Q: What does HSE06@PBE give for a sheet of PbO [P4/nmm] (3 layers)?
A: The EA is 2.4 eV.

Q: What does DFT (PBEsol) give for the (001) facet of B20 CoSi [P213] (film 6.6 angstroms in thickness) (remark: doubtful: it includes the strain energy of another functional's geometry)?
A: The surface energy per unit area is 2.3 J m⁻².